First-principles data

1. orthorhombic Al<sub>3</sub>GaPNAs<sub>2</sub> [Amm2]: SCAN (remark: doubtful: it includes the strain energy of another functional's geometry) ΔE<sub>mix</sub> vs. Amm2 Al<sub>3</sub>GaN<sub>2</sub>As<sub>2</sub> and Amm2 Al<sub>3</sub>GaP<sub>2</sub>As<sub>2</sub> 89.72 meV per atom